Calculated properties

r²SCAN predicts that BaAuGa (P213) has a mass density of 7.93 g/cm3, a ΔE vs. competing phases of -42 meV atom⁻¹, an atomization energy per atom of 3.50 eV/atom and a density of states at the Fermi level of 0.23 per eV per atom.
r²SCAN gives Sc2HCl (P3m1) a mass density of 3.24 g/cm3, a ΔE vs. competing phases of 121 meV atom⁻¹, an atomization energy per atom of 3.97 eV/atom and a density of states at the Fermi level of 0.26 per eV per atom.
PBE predicts that Pa<sub>3</sub>O<sub>6</sub>Cl (R-3m, no. 166) has a mass density of 8.96 g/cm3, a ΔE vs. competing phases of 18 meV atom⁻¹, an atomization energy per atom of 7.46 eV/atom and a density of states at the Fermi level of 1.02 per eV per atom.
r²SCAN gives Zr<sub>5</sub>Sn<sub>2</sub>Si (Cmcm, no. 63) a mass density of 6.93 g/cm3, a ΔE vs. competing phases of 19 meV atom⁻¹, an atomization energy per atom of 5.66 eV/atom and a density of states at the Fermi level of 0.50 per eV per atom.
PBE predicts that ScZr<sub>2</sub>W<sub>6</sub> (P-3m1, no. 164) has a mass density of 13.16 g/cm3, a ΔE vs. competing phases of 16 meV atom⁻¹, an atomization energy per atom of 7.51 eV/atom and a density of states at the Fermi level of 0.74 per eV per atom.
r2SCAN+rVV10 gives beta-LiPb (Pm-3m) a mass density of 8.15 g/cm3, a ΔE vs. competing phases of -28 meV atom⁻¹, an atomization energy per atom of 2.67 eV/atom and a density of states at the Fermi level of 0.32 per eV per atom.
r²SCAN predicts that SrBi<sub>2</sub>O<sub>6</sub> (P-31m, no. 162) has a mass density of 6.92 g/cm3, a ΔE vs. competing phases of 21 meV atom⁻¹ and an atomization energy per atom of 4.09 eV/atom.
r2SCAN+rVV10 predicts that CoAuO<sub>2</sub> (P6<sub>3</sub>/mmc, no. 194) has a mass density of 11.03 g/cm3, a ΔE vs. competing phases of -67 meV atom⁻¹ and an atomization energy per atom of 4.59 eV/atom.
PBE gives RbPt<sub>2</sub> (Fd-3m, no. 227) a mass density of 12.50 g/cm3, a ΔE vs. competing phases of -26 meV atom⁻¹, an atomization energy per atom of 3.98 eV/atom and a density of states at the Fermi level of 0.43 per eV per atom.
r²SCAN predicts that CaGeSi<sub>3</sub>O<sub>9</sub> (P-6c2, no. 188) has a mass density of 3.35 g/cm3, a ΔE vs. competing phases of 53 meV atom⁻¹ and an atomization energy per atom of 6.06 eV/atom.
r²SCAN predicts that Li4OI2 (I4/mmm) has a mass density of 3.71 g/cm3, a ΔE vs. competing phases of 35 meV atom⁻¹ and an atomization energy per atom of 3.28 eV/atom.
r²SCAN gives Sr2ZnBeO4 (I-4) a mass density of 5.13 g/cm3 and an atomization energy per atom of 5.02 eV/atom.
r²SCAN predicts that LaPt (Pm-3m, no. 221) has a mass density of 11.37 g/cm3, a ΔE vs. competing phases of 130 meV atom⁻¹, an atomization energy per atom of 5.95 eV/atom and a density of states at the Fermi level of 0.69 per eV per atom.
r2SCAN+rVV10 predicts that BeNiF<sub>6</sub> (P1, no. 1) has a mass density of 3.72 g/cm3 and an atomization energy per atom of 4.09 eV/atom.
r2SCAN+rVV10 predicts that Y<sub>5</sub>IrPt<sub>2</sub>As<sub>2</sub> (Cmcm, no. 63) has a mass density of 8.55 g/cm3, a ΔE vs. competing phases of 51 meV atom⁻¹, an atomization energy per atom of 6.15 eV/atom and a density of states at the Fermi level of 0.39 per eV per atom.
r2SCAN+rVV10 predicts that Cs2PdI4 (P4/mmm) has a mass density of 4.26 g/cm3, a ΔE vs. competing phases of 33 meV atom⁻¹ and an atomization energy per atom of 2.80 eV/atom.